First-principles data

Within r2SCAN, Ba<sub>7</sub>Ru<sub>4</sub>O<sub>15</sub>Br<sub>2</sub> (space group R-3m) is found to have a magnetisation of 0.045 T and a spin polarisation at Fermi level of 100 %.
Sc<sub>5</sub>Au (space group C2/m) was studied in r2SCAN, where its magnetisation equals 0.15 T and its spin polarisation at Fermi level equals 33 %.
Within r2SCAN, Ni<sub>9</sub>PdSb<sub>2</sub> (space group P4/mmm) is found to have a magnetisation of 0.18 T and a spin polarisation at Fermi level of -63 %.
FrYbCoSe<sub>3</sub> (space group Cmcm) was studied in r²SCAN+rVV10, where its magnetisation equals 0.055 T and its spin polarisation at Fermi level equals -53 %.
Within r2SCAN, Na<sub>6</sub>BiF<sub>12</sub> (space group P-1) is found to have a magnetisation of 0.044 T.
Hf<sub>3</sub>VMn<sub>8</sub> (space group Cm) was studied in r2SCAN, where its magnetisation equals 0.28 T and its spin polarisation at Fermi level equals 24 %.
Within r²SCAN+rVV10, C14H14CuN2O6 (space group P-1) is found to have a magnetisation of 0.032 T.
Within r2SCAN, PaPu<sub>6</sub>O<sub>12</sub> (space group R-3) is found to have a magnetisation of 1.16 T and a spin polarisation at Fermi level of 100 %.
CsIr(PO<sub>4</sub>)<sub>2</sub> (space group R-3) was studied in r2SCAN, where its magnetisation equals 0.13 T and its spin polarisation at Fermi level equals -100 %.
NbFeRuPt (space group Pmmm) was studied in r2SCAN, where its magnetisation equals 0.54 T and its spin polarisation at Fermi level equals -60 %.
Within r²SCAN+rVV10, GdInCl6 (space group C2) is found to have a magnetisation of 0.36 T.
MnCuSb<sub>2</sub> (space group Amm2) was studied in r2SCAN, where its magnetisation equals 0.55 T and its spin polarisation at Fermi level equals -2 %.